SnZrS₂Te₂ (space group P6̄m2, #187) was studied in rVV10, where its formation energy equals -0.4 eV per atom.

Within r2SCAN+rVV10, wurtzite MgTe (space group P6₃mc, #186) (ε_biax = +2.4% in the (112̄0) plane) is found to have a calculated smallest direct gap of 2.825 eV. Experimentally, unstrained MgTe (β, wurtzite, P63mc) has a band gap of 3.49 eV (direct).